Calculated properties

With r2SCAN, we obtain for Sr₂Ni₂GeP (P2₁, #4) a modulus of elasticity in shear of 31 GPa and an elastic modulus of 83 GPa. With r2SCAN, we obtain for MgSi₂B₁₂ (Pnma, #62) a bulk modulus B of 173 GPa. Calculations on the Sr₂Pt₆Si(112̄0) surface (R3̄m, #166) with r2SCAN yield a workfunction of 3.88 eV. Calculations on the Y₂Cu₁₅(0001) surface (R3̄m, #166) with r2SCAN yield a γ_surf of 1.23 J/m².